DFT results

* CsAgF2 (space group R-3m): DFT-PBE CBM effective mass 0.47 m_e
* CSiO4 (space group C2221): DFT-PBE CBM effective mass 0.57 m_e
* P2TaNbO8 (space group Pm): optB88-vdW CBM effective mass 1.83 m_e
* AgTaO3 (space group R-3c): DFT-PBEsol CBM effective mass 0.45 m_e